## cubic Cr2CoTl intermetallic [Fm-3m, no. 225]
SevenNet-l3i5 (machine-learned potential) results
atomic volume: 14.8 Å³ per atom

## monoclinic Sc3Li2NaN3Cl3 [Cm, no. 8], +1.2% isotropic strain within the (010) plane
r2SCAN+rVV10 results
atomic volume: 15.0 Å³ per atom

## ZrSi3 [I4/mmm]
PBE results
atomic volume: 16.0 Å³ per atom

## monoclinic SrAl6HfO12 (strontium aluminum hafnium oxide) [C2, no. 5], +0.75% isotropic strain within the (001) plane
SevenNet-l3i5+D3(BJ) (machine-learned potential) results
atomic volume: 12.1 Å³ per atom